First-principles data

According to vdW-DF-cx, SiSbTe3 in No. 8 (remark: doubtful: it includes the strain energy of another functional's geometry) has an energy relative to the Cm order with 33% unlike pairs of 0.084 meV/atom.